Simulation summary

amorphous Ge25Se38Te37; r2SCAN+rVV10 (remark: a learned potential made the glass); harmonic heat capacity (500 K): 0.257 J/(g K); harmonic heat capacity (600 K): 0.258 J/(g K)
glassy Ge₀.₄₂Ti₀.₂₇Nb₀.₁₉Hf₀.₁₂O₂.₀₉₅; r2SCAN+rVV10 (remark: a learned potential made the glass); harmonic heat capacity (100 K): 0.197 J/(g K); harmonic heat capacity (150 K): 0.296 J/(g K); harmonic heat capacity (200 K): 0.373 J/(g K); harmonic heat capacity (250 K): 0.432 J/(g K); harmonic heat capacity (300 K): 0.478 J/(g K); harmonic heat capacity (400 K): 0.540 J/(g K)
glassy As₁₇Ge₃₅Te₄₈; r2SCAN+rVV10 (remark: a learned potential made the glass); harmonic heat capacity (500 K): 0.248 J/(g K); harmonic heat capacity (600 K): 0.249 J/(g K)
glassy Zn₀.₅₉Si₀.₂₁W₀.₂O₁.₆₁; r2SCAN+rVV10 (remark: a learned potential made the glass); harmonic heat capacity (100 K): 0.207 J/(g K); harmonic heat capacity (150 K): 0.291 J/(g K); harmonic heat capacity (200 K): 0.355 J/(g K); harmonic heat capacity (250 K): 0.404 J/(g K); harmonic heat capacity (300 K): 0.442 J/(g K); harmonic heat capacity (400 K): 0.495 J/(g K)
glassy La₀.₇₄Ti₀.₂₆O₁.₆₃; r2SCAN+rVV10 (remark: a learned potential made the glass); harmonic heat capacity (100 K): 0.184 J/(g K); harmonic heat capacity (150 K): 0.262 J/(g K); harmonic heat capacity (200 K): 0.316 J/(g K); harmonic heat capacity (250 K): 0.354 J/(g K); harmonic heat capacity (300 K): 0.379 J/(g K); harmonic heat capacity (400 K): 0.411 J/(g K)
glassy Ge₂₄Sb₁₃Te₆₃; r2SCAN+rVV10 (remark: a learned potential made the glass); harmonic heat capacity (100 K): 0.179 J/(g K); harmonic heat capacity (150 K): 0.199 J/(g K); harmonic heat capacity (200 K): 0.207 J/(g K); harmonic heat capacity (250 K): 0.212 J/(g K); harmonic heat capacity (300 K): 0.214 J/(g K); harmonic heat capacity (400 K): 0.216 J/(g K)
amorphous Al70Ta24Ti6 oxide; r2SCAN+rVV10 (remark: a learned potential made the glass); harmonic heat capacity (100 K): 0.164 J/(g K); harmonic heat capacity (150 K): 0.271 J/(g K); harmonic heat capacity (200 K): 0.364 J/(g K); harmonic heat capacity (250 K): 0.438 J/(g K); harmonic heat capacity (300 K): 0.497 J/(g K); harmonic heat capacity (400 K): 0.576 J/(g K)
glassy As₁₃Se₄₈Te₃₉; r2SCAN+rVV10 (remark: a learned potential made the glass); harmonic heat capacity (100 K): 0.199 J/(g K); harmonic heat capacity (150 K): 0.226 J/(g K); harmonic heat capacity (200 K): 0.238 J/(g K); harmonic heat capacity (250 K): 0.244 J/(g K); harmonic heat capacity (300 K): 0.247 J/(g K); harmonic heat capacity (400 K): 0.251 J/(g K)
glassy Ti₀.₆Zr₀.₂₅Al₀.₁₅O₁.₉₂₅; r2SCAN+rVV10 (remark: a learned potential made the glass); harmonic heat capacity (100 K): 0.211 J/(g K); harmonic heat capacity (150 K): 0.349 J/(g K); harmonic heat capacity (200 K): 0.461 J/(g K); harmonic heat capacity (250 K): 0.546 J/(g K); harmonic heat capacity (300 K): 0.609 J/(g K); harmonic heat capacity (400 K): 0.691 J/(g K)
glassy Hf₀.₅₄Si₀.₂₄La₀.₁₁Ti₀.₁₁O₁.₉₄₅; r2SCAN+rVV10 (remark: a learned potential made the glass); harmonic heat capacity (500 K): 0.412 J/(g K); harmonic heat capacity (600 K): 0.429 J/(g K)
glassy Sb₃₅Se₃₈Te₂₇; r2SCAN+rVV10 (remark: a learned potential made the glass); harmonic heat capacity (100 K): 0.187 J/(g K); harmonic heat capacity (150 K): 0.210 J/(g K); harmonic heat capacity (200 K): 0.219 J/(g K); harmonic heat capacity (250 K): 0.224 J/(g K); harmonic heat capacity (300 K): 0.226 J/(g K); harmonic heat capacity (400 K): 0.229 J/(g K)
glassy Ge₂₀In₈Se₇₂; r2SCAN+rVV10 (remark: a learned potential made the glass); harmonic heat capacity (500 K): 0.303 J/(g K); harmonic heat capacity (600 K): 0.305 J/(g K)
amorphous Zn57Si22Sn21 oxide; r2SCAN+rVV10 (remark: a learned potential made the glass); harmonic heat capacity (500 K): 0.580 J/(g K); harmonic heat capacity (600 K): 0.602 J/(g K)
melt-quenched amorphous B₂₈C₅Co₃₇Fe₃₀; r2SCAN meta-GGA (remark: a learned potential made the glass); harmonic heat capacity (100 K): 0.223 J/(g K); harmonic heat capacity (150 K): 0.330 J/(g K); harmonic heat capacity (200 K): 0.401 J/(g K); harmonic heat capacity (250 K): 0.450 J/(g K); harmonic heat capacity (300 K): 0.484 J/(g K); harmonic heat capacity (400 K): 0.524 J/(g K)
glassy Ga₀.₄Sn₀.₄In₀.₂O₁.₇; r2SCAN+rVV10 (remark: a learned potential made the glass); harmonic heat capacity (500 K): 0.479 J/(g K); harmonic heat capacity (600 K): 0.495 J/(g K)
amorphous Ge39Ba37Si24 oxide; r2SCAN+rVV10 (remark: a learned potential made the glass); harmonic heat capacity (100 K): 0.209 J/(g K); harmonic heat capacity (150 K): 0.286 J/(g K); harmonic heat capacity (200 K): 0.344 J/(g K); harmonic heat capacity (250 K): 0.389 J/(g K); harmonic heat capacity (300 K): 0.424 J/(g K); harmonic heat capacity (400 K): 0.475 J/(g K)
glassy As₂₄Ge₃₂Te₄₄; r2SCAN+rVV10 (remark: a learned potential made the glass); harmonic heat capacity (100 K): 0.191 J/(g K); harmonic heat capacity (150 K): 0.222 J/(g K); harmonic heat capacity (200 K): 0.235 J/(g K); harmonic heat capacity (250 K): 0.242 J/(g K); harmonic heat capacity (300 K): 0.246 J/(g K); harmonic heat capacity (400 K): 0.251 J/(g K)
melt-quenched amorphous Ni₆₂Si₁₃Zr₂₅; r2SCAN meta-GGA (remark: a learned potential made the glass); harmonic heat capacity (100 K): 0.227 J/(g K); harmonic heat capacity (150 K): 0.298 J/(g K); harmonic heat capacity (200 K): 0.334 J/(g K); harmonic heat capacity (250 K): 0.354 J/(g K); harmonic heat capacity (300 K): 0.366 J/(g K); harmonic heat capacity (400 K): 0.379 J/(g K)
glassy Ti₀.₅₉La₀.₄₁O₁.₇₉₅; r2SCAN+rVV10 (remark: a learned potential made the glass); harmonic heat capacity (500 K): 0.549 J/(g K); harmonic heat capacity (600 K): 0.566 J/(g K)
amorphous Ge24Ag9Te67; r2SCAN+rVV10 (remark: a learned potential made the glass); harmonic heat capacity (500 K): 0.219 J/(g K); harmonic heat capacity (600 K): 0.220 J/(g K)
melt-quenched amorphous B₁₇Ni₆₃Si₂₀; r2SCAN meta-GGA (remark: a learned potential made the glass); harmonic heat capacity (500 K): 0.527 J/(g K); harmonic heat capacity (600 K): 0.537 J/(g K)
glassy Si₀.₇₆H₀.₂₄ (mass density 2.240 g cm⁻³); r2SCAN+rVV10 (remark: a learned potential made the glass); harmonic heat capacity (100 K): 0.308 J/(g K); harmonic heat capacity (150 K): 0.478 J/(g K); harmonic heat capacity (200 K): 0.618 J/(g K); harmonic heat capacity (250 K): 0.723 J/(g K); harmonic heat capacity (300 K): 0.799 J/(g K); harmonic heat capacity (400 K): 0.897 J/(g K)
amorphous Al58Sr22Hf20 oxide; r2SCAN+rVV10 (remark: a learned potential made the glass); harmonic heat capacity (500 K): 0.569 J/(g K); harmonic heat capacity (600 K): 0.593 J/(g K)
amorphous Al60Si40 oxynitride with 8% N; r2SCAN+rVV10 (remark: a learned potential made the glass); harmonic heat capacity (100 K): 0.236 J/(g K); harmonic heat capacity (150 K): 0.401 J/(g K); harmonic heat capacity (200 K): 0.545 J/(g K); harmonic heat capacity (250 K): 0.664 J/(g K); harmonic heat capacity (300 K): 0.762 J/(g K); harmonic heat capacity (400 K): 0.904 J/(g K)
glassy P₅Se₄₃Te₅₂; r2SCAN+rVV10 (remark: a learned potential made the glass); harmonic heat capacity (500 K): 0.241 J/(g K); harmonic heat capacity (600 K): 0.242 J/(g K)
amorphous Zr94Sc6 oxide; r2SCAN+rVV10 (remark: a learned potential made the glass); harmonic heat capacity (500 K): 0.553 J/(g K); harmonic heat capacity (600 K): 0.571 J/(g K)
amorphous Zr51Al30Y19 oxide; r2SCAN+rVV10 (remark: a learned potential made the glass); harmonic heat capacity (100 K): 0.183 J/(g K); harmonic heat capacity (150 K): 0.296 J/(g K); harmonic heat capacity (200 K): 0.387 J/(g K); harmonic heat capacity (250 K): 0.456 J/(g K); harmonic heat capacity (300 K): 0.506 J/(g K); harmonic heat capacity (400 K): 0.571 J/(g K)
amorphous Si71C23O6 at 2.424 g/cm³; r2SCAN+rVV10 (remark: a learned potential made the glass); harmonic heat capacity (100 K): 0.245 J/(g K); harmonic heat capacity (150 K): 0.419 J/(g K); harmonic heat capacity (200 K): 0.558 J/(g K); harmonic heat capacity (250 K): 0.664 J/(g K); harmonic heat capacity (300 K): 0.744 J/(g K); harmonic heat capacity (400 K): 0.849 J/(g K)
glassy Si₀.₈₁Zr₀.₁₉OxNy (N/(N+O) = 0.65); r2SCAN+rVV10 (remark: a learned potential made the glass); harmonic heat capacity (500 K): 0.796 J/(g K); harmonic heat capacity (600 K): 0.848 J/(g K)
glassy Si₀.₈₂La₀.₁₂Al₀.₀₆OxNy (N/(N+O) = 0.48); r2SCAN+rVV10 (remark: a learned potential made the glass); harmonic heat capacity (500 K): 0.780 J/(g K); harmonic heat capacity (600 K): 0.831 J/(g K)
glassy Si₀.₅₈N₀.₄₂ (mass density 2.467 g cm⁻³); r2SCAN+rVV10 (remark: a learned potential made the glass); harmonic heat capacity (500 K): 0.926 J/(g K); harmonic heat capacity (600 K): 0.977 J/(g K)
glassy SiOxNy (N/(N+O) = 0.29); r2SCAN+rVV10 (remark: a learned potential made the glass; the cells have voids); harmonic heat capacity (100 K): 0.227 J/(g K); harmonic heat capacity (150 K): 0.378 J/(g K); harmonic heat capacity (200 K): 0.510 J/(g K); harmonic heat capacity (250 K): 0.623 J/(g K); harmonic heat capacity (300 K): 0.719 J/(g K); harmonic heat capacity (400 K): 0.866 J/(g K)